Ge(100)(2×1) with two H atoms per dimer (one on each Ge), etch step (*Ge)GeCl3 → *GeCl + GeCl2(g) (GeCl2 leaving; once the site has reacted with 2 HCl), 1.28 nm² cell by r2SCAN+rVV10 (remark: this method missed its lab check on barriers) => activation barrier 0.83 eV, overall barrier (largest rise from any state to a later one, desorption included) 1.16 eV
trimethylsilylated amorphous SiO$_2$ (2.1 OSi(CH3)3 nm⁻², 2.1 OH nm⁻²), etch step (*O)3Si(OH) + HF(g) + NH3(g) → (*O)3SiF + H2O(g) + NH3(g) (HF replacing OH, with NH3 as the proton's relay), at the Si that starts bonded to O at 1.60, O at 1.61, O at 1.62 and O at 1.65 Å, whose 1.62 Å bond breaks, 1.45 nm² cell by rev-vdW-DF2//r2SCAN+rVV10 (remark: r2SCAN+rVV10 missed its lab check on barriers; a proton is already shared or passed in the adsorbed state; one patch of a glass that a learned potential made; one site of one small amorphous model) => activation barrier (from the adsorbed state) 1.03 eV, overall barrier (largest rise from any state to a later one, desorption included) 1.34 eV
Si(100)-(2×1), with one H on each dimer atom, reaction Si-H* + Al(OiPr)3 → Si-Al(OiPr)2* + iPrOH (ligand exchange on a hydrogen-ended surface), 1.18 nm² cell by RPBE//r2SCAN+rVV10 (remark: not checked against measurements; crowded by its periodic images) => activation barrier (from the adsorbed state) 0.93 eV, transition-state energy (relative to the separated reactants) 1.45 eV, reverse barrier (from the adsorbed products) 0.80 eV
WO$_3$ glass, reaction W-O + H2S → W-SH + H-O of one molecule with one W-O bond, at one 1.7 Å bond picked for a low transition state, with the attacked W bonded to 4 O, and the leaving O to 1 W by r2SCAN on r2SCAN+rVV10 geometries (remark: barely checked against measurements; a learned potential made the glass; other bonds change too; its cells are open ones, with large voids; probably about 0.2 eV too low, to judge by coupled cluster on molecules; the search is unsure in glasses with a metal; includes the molecule's move from another atom, where it may react more easily; the attacked bond doesn't fully break) => activation barrier (from the molecule's lowest state beside the bond) 0.54 eV
(0001) surface of β-Si$_3$N$_4$ covered with NH$_2$ (6.0 nm⁻²) and NH (6.0 nm⁻²), reaction Ta-N-H* + BCl3 → Ta-N-BCl2* + HCl (next cycle's ligand exchange; following N-H* + TaCl5 → N-TaCl4* + HCl and then N-TaCl4* + NH3 → N-TaCl3(NH2)* + HCl and then N-TaCl3(NH2)* + NH3 → N-TaCl2(NH2)2* + HCl and then N-TaCl2(NH2)2* + NH3 → N-TaCl(NH2)3* + HCl and then N-TaCl(NH2)3* + NH3 → N-Ta(NH2)4* + HCl; the grafted Ta is bonded to one NH of the surface), 1.50 nm² cell by r2SCAN+rVV10 (remark: this method missed its lab check on barriers) => activation barrier (from the adsorbed state) 0.94 eV, transition-state energy (relative to the separated reactants) -1.20 eV, reverse barrier (from an intermediate) 0.81 eV, overall barrier (largest rise from any state to a later one, desorption included) 1.53 eV